Calculated properties

[PBE+U] PbCr3Sn4O12 in Im-3: formation energy from the elements = -2.0 eV atom⁻¹
[DFT (PBEsol)] La2YScO6 in Amm2 (remark: doubtful): formation energy from the elements = -3.6 eV atom⁻¹
[PET-OMat-S (machine-learned potential)] ScTiN2 in P-3m1: formation energy from the elements = -1.9 eV atom⁻¹
[rev-vdW-DF2] Sn4S2SeTe in Pm: formation energy from the elements = -0.5 eV atom⁻¹
[AM05] La4SbAs3 in Pm-3m: formation energy from the elements = -1.4 eV atom⁻¹
[rev-vdW-DF2] ReSnTe4 in P3m1: formation energy from the elements = 0.2 eV atom⁻¹
[MACE-MPA-0 (machine-learned potential)] Cd2Ta2O7 in Fd-3m: formation energy from the elements = -2.4 eV atom⁻¹
[DFT (r2SCAN)] GaAlN2 in P4/mmm: formation energy from the elements = -0.8 eV atom⁻¹
[DFT (PBEsol)] Nb2O5 (niobia) in P2/m: formation energy from the elements = -2.8 eV atom⁻¹; vs experiment: formation enthalpy = -454 kcal/mol (high-temperature form, 298 K)
[DFT (PBEsol)] Cd3S2Se in P-3m1: formation energy from the elements = -0.5 eV atom⁻¹
[DFT-LDA] Ti2ZrMoSi4 in Pm: formation energy from the elements = -0.7 eV atom⁻¹
[MACE-MPA-0 (machine-learned potential)] CrSi (chromium monosilicide) in F-43m: formation energy from the elements = 1.0 eV atom⁻¹; vs experiment: CrSi (P213): formation enthalpy = -12.7 kcal/mol (298 K)